Computed values

Compound, Symmetry, System, Theory, Remark, Highest Γ-point phonon frequency [1/cm]
monoclinic Co7NiTi4, "P2/m, No. 10", -, GGA-PBEsol, without LO-TO splitting, 398
rhombohedral BiAlO3, R3c, -, r²SCAN+D3(BJ), without LO-TO splitting, 753
trigonal LaNSc2Se2, "P-3m1, No. 164", -, HISS, without LO-TO splitting, 418
Mg2La2Pd, I4/mmm, -1.5% biaxial strain in the (001) plane, r²SCAN, without LO-TO splitting, 225